Simulation summary

formula  space group  system  theory  remark  result
monoclinic GaIn2N3  #8  -1.5% biaxial strain parallel to (010)  GFN1-xTB (tight binding)  -  V/N 15 Å3/atom
trigonal Zr2S3Se  #156  -  rVV10  -  lowest optical-branch frequency at the BZ center (negative for an imaginary mode) 27.85 cm⁻¹
BN  -  sheet, +2.4% uniaxial strain along a shortest lattice vector, other dimensions held  HSEsol  -  EA 0.9 eV
cubic CuCo  #227  -  PBEsol  -  net spin moment 0.8 μB per atom
cubic molybdenum(IV) selenide  #205  same cell size and shape as RuSe2  PBEsol  -  average nearest-neighbor distance 2.446 Å; mean distance between the molybdenum site and the 6 closest atoms 2.446 Å
molybdenum(IV) telluride  -  sheet, +1.6% in-plane uniaxial strain perpendicular to the shortest lattice vector  PBE  -  electron band mass 0.53 m₀
orthorhombic B4NP2As  #38  under an applied pressure of 12 GPa  GFN1-xTB (tight binding)  -  V/N 10 Å3/atom
tetragonal Sn3HfSe8  #121  -  MACE-MPA-0 (machine-learned potential)  -  formation enthalpy -0.4 eV atom⁻¹
monoclinic AlB3N4  #12  -  HSE06  -  theoretical E_gap 4.0 eV
lithium niobate-type FeTiO3  -  +0.75% biaxial strain parallel to (0001)  PBEsol  -  lattice strain perpendicular to the (0001) planes -0.783 %
NbTi2VS8  P2/m  -  PBEsol  -  V/N 18 Å3/atom
tetragonal MnNd2O4  #139  -  PBE  doubtful  electronic density of states near the Fermi level (within about 0.2 eV) 0.568 states/eV per atom; degree of spin polarisation around E_F 45.13 %